Simulation summary

Within HSE03, a Bi-for-Nb substitution (BiNb) in NbRb₂Cl₆ (Fm3̄m) (1 in 4) (remark: doubtful: the average over energy may be far from the value at the Fermi level itself, and can even change the other way) is found to have a density of states within about 0.4 eV of the Fermi level of 0.578 states/eV per atom.
Within hybrid DFT (HSE06), Cs2TcBr4I2 (I4/mmm) (remark: doubtful: the run may have ended in a false, metastable or unconverged electronic or spin state) is found to have a density of states within about 0.4 eV of the Fermi level of 0.546 states/eV per atom.
A Br-for-S substitution (BrS) (next to 1 Ag, 2 In and 1 Sn) in Sn₂In₃AgS₈ (R3m) (1 in 16) was studied in DFT (r2SCAN) (remark: doubtful: the average over energy may be far from the value at the Fermi level itself, and can even change the other way), where its density of states within about 0.4 eV of the Fermi level equals 0.066 states/eV per atom.
Within DFT (LDA), a neutral In self-interstitial (Inᵢ) in In₂Au₄Sb (P2₁/m) (28-atom cell) is found to have a density of states within about 0.4 eV of the Fermi level of 0.378 states/eV per atom.
A neutral Pt vacancy (VPt) (site 1 of 3) in Ga₄Pt₅Ba₂ (Fmmm) (33-atom cell) was studied in r2SCAN+SOC, where its density of states within about 0.4 eV of the Fermi level equals 0.384 states/eV per atom.
Within MS1, Nb₂TiK₃O₉ (P3̄m1) is found to have a density of states within about 0.4 eV of the Fermi level of 0.372 states/eV per atom.
Within r2SCAN+SOC, Y2Au2Si3 (P21/m) is found to have a density of states within about 0.4 eV of the Fermi level of 0.269 states/eV per atom.
TaTi₃CrC₅ (R3m) was studied in DFT (PBEsol), where its density of states within about 0.4 eV of the Fermi level equals 0.404 states/eV per atom, its spin polarisation near the Fermi level equals 28.88 % and its largest spin moment on one atom equals 1.203 μB.
Within DFT (LDA), a Mn-for-Fe substitution (MnFe) (site 3 of 3) in PtCoFe₆ (P4/mmm) (16.7% Mn) is found to have a density of states within about 0.4 eV of the Fermi level of 0.894 states/eV per atom, a spin polarisation near the Fermi level of -14.03 %, a net spin moment of the cell of 18.48 μB and a largest spin moment on one atom of 2.947 μB.
Within hybrid DFT (HSE06), a neutral Al vacancy (VAl) (site 3 of 4) in Al₈Mg₃Ca (P3m1) (36-atom cell) is found to have a density of states within about 0.4 eV of the Fermi level of 0.385 states/eV per atom.
Within hybrid DFT (HSE06), a P-for-B substitution (PB) (site 1 of 2) in CrTa₂B₆ (P6/mmm) (1 in 24) is found to have a density of states within about 0.4 eV of the Fermi level of 0.234 states/eV per atom, a spin polarisation near the Fermi level of 1.45 %, a net spin moment of the cell of 10.3 μB and a largest spin moment on one atom of 2.824 μB.
Within hybrid DFT (HSE06), IrZr₆Sb₂ (P6̄2m) is found to have a density of states within about 0.4 eV of the Fermi level of 0.556 states/eV per atom, a shear modulus (Hill average) of 72.89 GPa, a Young's modulus (Hill average) of 183.9 GPa, an elastic constant C11 of 224.3 GPa, an elastic constant C12 of 96.59 GPa and an elastic constant C13 of 80.57 GPa.